Calculated properties

r2SCAN+SOC predicts that the Ag_{Cu} defect in rhombohedral CuLaO3 (1-in-8 replacement) has a substitution energy of 2.16 eV.
rev-vdW-DF2 predicts that Y2OBr2 (#12) has a mean atomic volume of 25.3 Å³ per atom.
DFT-r2SCAN predicts that the (100) facet of GaAuMg2Sr (#107) (d_slab = 6.6 Å) has a surface energy of 0.88 J m-2.
rMGGAC predicts that the neutral V_{H} defect (next to 6 Rb) in KRb3H4 (#221) (32-atom supercell) has a total magnetic moment per cell of 1 μ_B and a maximum site-projected spin moment of 0.015 μ_B.
DFT-r2SCAN predicts that the (010) facet of MoYN3 (#11) (d_slab = 5.4 Å) has a surface energy of 1.40 J m-2.
HISS gives the Br_{I} defect in SrH4O2I2 (#12) (1-in-6 replacement) a calculated maximum gap around the Fermi energy of 5.698 eV and a calculated occupied-unoccupied gap of 5.698 eV.
DFT-r2SCAN predicts that the (101) facet of Nb5Ta4Hf (#123) (d_slab = 12.9 Å) has a mean nearest-neighbor separation of 2.766 Å, a height difference between the highest and lowest nuclei in the film of 11.84 Å and a shortest nearest-neighbor distance of 2.632 Å.
optPBE-vdW gives SnPb2SrO (#123) (remark: doubtful: the cell and its end members may not have kept one structure) a ΔE_mix vs. Pm-3m Sr3SnO and Pm-3m Pb3SnO of -80.82 meV per atom.